r2SCAN, of the electrons alone run on NaNbBr3Cl5 [P1] finished: double refraction = 0.461, n = 2.010
r2SCAN, of the electrons alone, at long wavelengths run on ZnK2Br4 [No. 4] finished: double refraction = 0.009, n = 1.675